DFT results

We ran PBEsol on Nd2CuS4 (space group I4/mmm) and found that its mass density is 5.664 g/cc, its mean nearest-neighbour distance is 2.480 angstrom, its a-axis lattice constant is 4.356 angstrom, its unit-cell parameter c is 14.84 angstrom and its mean bond length between the Nd site and its 9 nearest neighbours is 3.022 angstrom. When CrTiN2 (space group P4/mmm) (uniaxially strained by +2.4% along [001]) is calculated with r2SCAN, the N(E) within ~0.2 eV of EF is 0.319 states/eV per atom, the average vF is 5.848 10⁵ m/s, the spin polarisation near the Fermi level is -15.09 %, the largest single-site spin moment (m_max) is 2.730 μB, the E(ε) − E(0) is 8.565 meV per atom and the tension-positive uniaxial stress is 11.74 GPa. When Mg2CdO3 (space group C2/m) (-1.5% (100) biaxial strain) is calculated with PET-OMAD-S (machine-learned potential), the mean atomic volume is 10.5 Å³ per atom. We ran PET-OMat-S (machine-learned potential) on WV3O8 (space group Pmmm) (remark: doubtful: it relaxed to a cell whose proportions differ from the given one's by over 8%) and found that its mean atomic volume is 10.9 Å³ per atom. When KNaZn2F6 (space group Fm-3m) is calculated with LAK, the electron effective mass is 0.47 m₀. When Hf2ZrNbO8 (space group Amm2) (+1% biaxial strain in the (010) plane) is calculated with PET-OMAD-S (machine-learned potential), the mean atomic volume is 10.9 Å³ per atom. When CdHg2Zn2S5 (space group Imm2) (-1.5% (010) biaxial strain) is calculated with mBJ, the electron effective mass is 0.23 m₀. When Li4AuNiO5 (space group Cmcm) is calculated with PBE+U, the a-axis lattice constant is 9.219 angstrom, the unit-cell edge length b is 4.940 angstrom and the unit-cell parameter c is 10.10 angstrom. We ran MACE-MPA-0 (machine-learned potential) on Al3V3N8 (space group P-6) and found that its GH is 38.22 GPa, its Hill Young's modulus EH is 104.8 GPa, its c11 is 176.6 GPa, its c12 is 120.4 GPa, its c13 is 91.77 GPa and its c33 is 259.4 GPa. We ran PBEsol on HfZrO4 (space group P-4m2) (-3% biaxial strain in the (001) plane) (remark: without LO-TO splitting) and found that its highest phonon wavenumber at q = 0 (without LO–TO splitting) is 718 cm⁻¹. We ran PBEsol on MnPBr (space group Pca2_1) (FM ordering) and found that its calculated Eg is 0.00 eV. When BiSbSe2Te (space group R3m) (+1.5% (0001) biaxial strain) is calculated with LDA, the E(ε) − E(0) is 3.286 meV per atom and the average in-plane stress (tensile positive) is 1.227 GPa. We ran PBE+U on Cu2AlGaO4 (space group P-3m1) and found that its electron effective mass is 0.44 m₀. We ran SevenNet-0+D3(BJ) (machine-learned potential) on Bi3SbTe6 (space group R3m) and found that its mean atomic volume is 33.0 Å³ per atom. When WGe (space group P-6m2) is calculated with PBEsol, the mean atomic volume is 15.6 Å³ per atom. We ran BLYP on Ga2NP (space group R3m) (at 9 GPa) and found that its mean atomic volume is 15.8 Å³ per atom.